compound, space group, system, theory, remark, result
Mo, Im-3m, "randomly placed Cr atoms on Mo sites, 25.0 per 100 lattice sites, begun with parallel moments", DFT-PBEsol, from only two cells, density of states at the Fermi level 0.64 states/(eV atom)
a-InGaO (In:Ga = 3:1), -, "In atom (with a share of the trapped electrons; neighbours O at 2.06, 2.10, 2.24 and 2.32 Å; nearest metal In at 2.66 Å; 5.21 Å from the defect) at interstitial H (charge -1; as a hydroxyl; nearest metals In at 2.5 Å, In at 2.5 Å, In at 2.8 Å, In at 3.0 Å and In at 3.3 Å)", r²SCAN ΔSCF, "not checked against measurements; a learned potential made the glass; it may ionize in a larger cell; metals trap two of the electrons, and in HSE06 such forms are almost never as stable as charge +1; includes a lasting rearrangement of the glass; without the cell's charged background, about 0.2 eV higher per unit of positive charge", In 3d BE shift vs. mean In BE of the defect-free film -0.35 eV
polar Pca2₁ phase of ZrO₂ with 6.25 cat.% In and compensating vacancies on 1.56% of O sites, -, "(111) film, -2% biaxial strain, Zr₃₀In₂O₆₃ SQS cell, homogeneous polarization switching with polar and spacer layers interchanged", DFT-r2SCAN, the same calculation in r2SCAN+rVV10 missed its lab check; real films switch at far lower fields, "forward intrinsic coercive field (maximum-slope estimate from the switching path) 5.9 MV/cm; backward-switching intrinsic Ec, from the steepest gradient of the energy–polarization path 4.0 MV/cm"
sinoite (Si₂N₂O), -, "point defect Ni_Si, charge +1, spin 5/2, about C1 symmetry, nucleus: Si with 1 O at 1.61 Å and 3 N at 1.70 to 1.75 Å, 3.06 Å from the atom with the most spin", PBEsol on HSE06 geometries, the isotropic part lacks core polarization, ²⁹Si isotropic hyperfine coupling constant 1.98 MHz; anisotropic ²⁹Si hyperfine constant b (A∥ = a + 2b) -0.41 MHz